Relaxed structures from a DFT study of S on C's site next to S on C's site in SiC (P63mc); 4H polytype, on the hexagonal site of C and the quasi-cubic site of C

They can include metastable forms, forms that only their symmetry keeps from distorting, and reference structures, such as a clean host or a free molecule. Many lattices were held, and may come from another functional. Learned potentials proposed many of the starting structures, and made any amorphous part.

A supercell with the defect (78 C, 2 S and 80 Si atoms, charge +1, net moment 1 μB), relaxed in HSE06:
160
Lattice="-6.1558 10.6622 0 7.6948 -2.6655 -10.0772 -12.3116 -5.3311 0" pbc="T T T"
Si 0.002 -5.324 -10.073
Si -7.691 -2.665 -10.074
Si -1.537 -2.662 -10.066
Si -6.155 -0.005 -10.07
Si 0.003 0 -10.075
Si -4.614 2.663 -10.073
Si 1.547 2.663 -10.075
C -6.277 -5.302 -8.28
C -2.961 -5.293 -8.267
C -7.692 -2.661 -8.184
C 1.526 -2.662 -8.191
C 4.582 -2.673 -8.197
C -4.621 -2.605 -8.219
C -1.539 -2.649 -8.18
C -9.224 -0.029 -8.196
C -6.163 0.012 -8.182
C -3.071 0.01 -8.187
C -0.002 0.008 -8.189
C 3.061 0.001 -8.192
S -10.767 2.737 -8.182
C -7.659 2.668 -8.19
C -4.603 2.669 -8.187
C -1.538 2.657 -8.191
C 1.543 2.663 -8.191
C -6.138 5.336 -8.184
C -3.076 5.328 -8.189
C -0.012 5.298 -8.193
Si -4.623 -5.455 -7.565
Si -0.014 -3.545 -7.56
Si -7.682 -0.914 -7.553
Si -4.616 -0.866 -7.574
Si -1.539 -0.881 -7.563
Si 1.526 -0.885 -7.565
Si 4.588 -0.887 -7.578
Si -6.125 1.775 -7.553
Si -3.071 1.773 -7.559
Si 0.003 1.775 -7.561
Si 3.084 1.78 -7.561
Si -7.667 4.448 -7.571
Si -4.612 4.442 -7.558
Si -1.556 4.411 -7.554
Si 1.542 4.426 -7.554
Si -3.115 7.101 -7.561
Si -6.12 -3.543 -7.55
Si -3.113 -3.529 -7.549
Si -9.026 1.651 -7.489
Si -0.203 6.987 -7.489
C -7.732 -6.226 -5.671
C -9.242 -3.557 -5.662
C -10.773 -0.904 -5.669
C -7.698 -0.896 -5.657
C -4.625 -0.891 -5.674
C -1.541 -0.875 -5.666
C 1.522 -0.892 -5.668
C -12.385 1.726 -5.651
C -9.167 1.73 -5.653
C -6.148 1.776 -5.661
C -3.081 1.77 -5.666
C -0.004 1.777 -5.666
C -7.663 4.439 -5.664
C -4.605 4.438 -5.665
C -1.545 4.423 -5.664
C -6.155 7.109 -5.661
C -3.087 7.105 -5.668
C -6.186 -3.526 -5.65
C -3.054 -3.52 -5.649
S -10.781 4.365 -5.623
Si -3.089 -0.003 -5.052
Si -0.008 0.006 -5.052
Si -4.623 -2.658 -5.037
Si -7.721 -2.644 -5.026
Si -1.516 -2.633 -5.036
Si -9.239 -0.035 -5.007
Si -6.158 -0.005 -5.039
Si 3.042 0.004 -5.046
Si -7.666 2.664 -5.015
Si -4.61 2.662 -5.04
Si -1.546 2.656 -5.047
Si 1.533 2.661 -5.047
Si -6.118 5.338 -5.036
Si -3.071 5.327 -5.043
Si 0.001 5.285 -5.005
Si -4.618 7.996 -5.046
Si -1.569 7.994 -5.019
Si -6.378 -5.206 -4.941
Si -10.772 2.2 -4.865
Si -9.019 5.456 -4.941
C -9.233 -5.334 -3.157
C -10.771 -2.658 -3.157
C -6.156 -0.001 -3.15
C -3.089 -0.007 -3.164
C -0.001 -0.001 -3.156
C -4.62 2.665 -3.155
C -1.545 2.664 -3.161
C -3.078 5.334 -3.16
C -4.609 7.993 -3.159
C -7.699 -2.665 -3.14
C -4.619 -2.665 -3.149
C -12.328 -0.017 -3.128
C -9.22 -0.011 -3.133
C -13.853 2.665 -3.142
C -10.776 2.663 -3.082
C -7.692 2.665 -3.14
C -12.332 5.339 -3.112
C -9.213 5.341 -3.113
C -6.149 5.332 -3.147
C -7.692 7.999 -3.149
Si -10.759 -4.433 -2.56
Si -1.56 0.891 -2.566
Si -6.148 8.869 -2.552
Si -7.716 -4.426 -2.491
Si -12.319 -1.785 -2.518
Si -9.224 -1.773 -2.514
Si -6.159 -1.773 -2.517
Si -3.078 -1.776 -2.525
Si -13.856 0.88 -2.513
Si -10.772 0.858 -2.514
Si -7.689 0.881 -2.51
Si -4.621 0.89 -2.526
Si -9.225 3.55 -2.501
Si -15.391 3.555 -2.519
Si -12.32 3.55 -2.497
Si -6.149 3.554 -2.514
Si -3.085 3.561 -2.535
Si -10.772 6.232 -2.509
Si -7.667 6.232 -2.493
Si -4.608 6.218 -2.521
C -10.752 -4.438 -0.664
C -1.559 0.889 -0.669
C -3.093 3.565 -0.652
C -6.152 8.86 -0.655
C -12.311 -1.781 -0.622
C -9.218 -1.77 -0.635
C -6.152 -1.776 -0.622
C -13.856 0.892 -0.626
C -10.766 0.881 -0.619
C -7.692 0.892 -0.619
C -4.618 0.89 -0.628
C -15.387 3.556 -0.623
C -12.313 3.553 -0.612
C -9.229 3.554 -0.618
C -6.155 3.557 -0.623
C -13.851 6.225 -0.61
C -10.77 6.218 -0.622
C -7.687 6.22 -0.611
C -4.612 6.22 -0.626
C -9.233 8.882 -0.627
Si 0 -0.003 -0.281
Si -1.568 2.674 -0.052
Si -10.748 -2.656 -0.045
Si -12.313 0.015 -0.008
Si -6.16 0.001 -0.003
Si -3.091 -0.006 -0.018
Si -10.771 2.656 0.001
Si -4.618 2.668 -0.007
Si -15.382 5.327 -0.007
Si -9.232 5.326 0.001
Si -10.776 7.995 -0.002
Si -7.702 7.991 -0.009
Si -4.606 7.987 -0.01
